Simulation summary

| compound | space group | system | method | remark | E_form [eV atom⁻¹] | experiment |
|---|---|---|---|---|---|---|
| MgZn2S3 | P3m1, #156 | - | DFT (PBEsol) | - | -1.0 | - |
| VSnTe4 | P3m1, #156 | ferromagnetically ordered | DFT-LDA | doubtful: it includes the strain energy of another functional's geometry | -0.1 | - |
| WMo3S7Se | P3m1 | - | PBE+D3(BJ) | - | -0.9 | - |
| NaInW2O8 | P2/c | P2/c order with 100% unlike pairs | DFT (PBEsol) | - | -2.1 | - |
| TaNbW2S8 | Pm, #6 | - | r2SCAN meta-GGA | - | -0.8 | - |
| In4TeSe2S | P3m1, #156 | - | r2SCAN+D3(BJ) | doubtful: it includes the strain energy of another functional's geometry | -0.6 | - |
| ZnSO4 | Pnma, #62 | - | DFT (PBEsol) | - | -1.5 | formation enthalpy -978.55 kJ/mol (298 K) |
| Cu3Au5 | I4/mmm, #139 | - | DFT (PBE) | doubtful: it includes the strain energy of another functional's geometry | 0.0 | - |